formula; symmetry; case; functional; electronic density of states near the Fermi level (within about 0.2 eV) [states/eV per atom]
β-tin-type InSb; I4̄m2; (100) face, 11.6 Å film; LDA; 0.362